Task: estimate the RPBE result for cubic platinum dialuminide in #225 (CaF2 structure, [111] tensile test at a constant negative hydrostatic pressure of magnitude 2 GPa, other stresses relaxed, stress and strain zeroed at that pressure) (remark: past the first instability in r2SCAN).
Answer: true stress σ at a tensile strain of 17.5% 12.1 GPa, true stress σ at a tensile strain of 20% 12.6 GPa, true stress σ at a tensile strain of 22.5% 13.0 GPa, true stress σ at a tensile strain of 25% 13.3 GPa, true stress σ at a tensile strain of 27.5% 13.6 GPa and true stress σ at a tensile strain of 30% 13.5 GPa

Task: estimate the RPBE result for a periodically ordered alloy containing 1 Pd_Ru per 16 Ru lattice sites in ruthenium in #194 (Ru₁₅Pd (P-6m2), uncharged cell, stretched in the [0001] direction with all other strains free to relax).
Answer: true stress σ at a tensile strain of 1% 4.85 GPa, true stress σ at a tensile strain of 2.5% 11.6 GPa, true stress σ at a tensile strain of 5% 21.3 GPa, true stress σ at a tensile strain of 7.5% 28.7 GPa, true stress σ at a tensile strain of 8.8% 31.0 GPa and true stress σ at a tensile strain of 10% 31.5 GPa

Task: estimate the r2SCAN result for a periodically ordered alloy containing 1 Ca_W per 16 W lattice sites in tungsten in #229 (W₁₅Ca (Pm-3m), neutral cell, [100] uniaxial tension with lateral and shear stresses relaxed).
Answer: true stress σ at a tensile strain of 1% 3.62 GPa, true stress σ at a tensile strain of 2.5% 8.59 GPa, true stress σ at a tensile strain of 5% 15.8 GPa, true stress σ at a tensile strain of 7.5% 21.4 GPa, true stress σ at a tensile strain of 10% 24.9 GPa and true stress σ at a tensile strain of 12.5% 27.0 GPa